Computed values

compound  symmetry  case  theory  volume [Å³/atom]
NbTi3Si2Ge2  Pmmm  -  PET-OMAD-S (machine-learned potential)  15.2
ordered Hg0.25Cd0.75S  Cm  -  Stillinger-Weber (force field)  24.9
In2Ga2AsSb3  Cm  +1.5% biaxial strain in the (001) plane  r2SCAN  30.8
MgPbN2  P3m1  at p = 12 GPa  PBEsol  13.9
CuAu-ordered Ga0.5Al0.5As  -  -  r²SCAN+D4  22.6
ordered Hf0.25Zr0.75O2  Pmm2  -  PBEsol  11.0
NbAsP  Cm  -  PBEsol  16.7
LiAg3  I4/mmm  biaxial ε∥ = +1%, (001) plane  PBE  17.3
ordered In0.5Ga1.5O3  Cm  -  PBEsol  11.5
ordered Mg0.5Zn0.5SiN2  P21  uniaxially strained by +1.6% along [100]  PBEsol  10.5
FeCoPtNi  Pmmm  -  EAM (force field)  11.7
ordered Hf0.5Zr0.25Ti0.25O2  Cmmm  biaxial ε∥ = +2.4%, (010) plane  PET-OMat-S (machine-learned potential)  12.7
Sr2HfPbO6  Pmm2  -  MACE-MPA-0 (machine-learned potential)  15.1
zinc-blende Si0.5Ge0.5  F-43m  -  GFN1-xTB (tight binding)  23.1
TaNb5C6  R32  at p = 3 GPa  r2SCAN  11.5
In2GaAl4P7  Imm2  -  MACE-MPA-0 (machine-learned potential)  22.3